First-principles data

FeSbZr (P63mc), (11-20) face, 4.3 Å thick layer
functional: HSE06 hybrid DFT
remark: doubtful
work function φ: 4.02 eV

Fe7Ni6Pt (P4/mmm), manganese-on-iron substitution (site 1 of 4), 7.14% Mn-doped
functional: DFT (PBEsol)
electronic density of states near the Fermi level (within about 0.4 eV): 0.895 states/eV per atom
spin polarization near the Fermi level: -23.02 %
total spin magnetic moment of the cell: 44.78 Bohr magnetons
largest atomic spin magnetic moment: 2.689 Bohr magnetons

MoO6Y3 (R-3)
functional: DFT (PBEsol)
second-order elastic constant C13: 136.0 GPa
second-order elastic constant C33: 176.4 GPa
second-order elastic constant C44: 53.69 GPa
largest atomic spin magnetic moment: 1.861 Bohr magnetons
ν_VRH: 0.353

N3Sc2Y (Cmcm)
functional: HSE06 hybrid DFT
heat of formation: -1.86 eV atom⁻¹

Hf2O6PbSr (Amm2)
functional: HSE06 hybrid DFT
calculated widest gap in the density of states around EF: 4.669 eV
calculated energy gap between occupied and unoccupied states: 4.669 eV

AgBaBi (P-6m2), (11-20) face, 12.2 Å thick layer
functional: N12-SX
work function φ: 3.11 eV

Cd3MgS2Se2 (R3m), (11-20) face, 8.4 Å thick layer
functional: r2SCAN meta-GGA
ionization potential: 6.18 eV

CSi2Sn (Ama2)
functional: PET-OMAD-S (machine-learned potential)
elastic Debye temperature θD: 334.0 K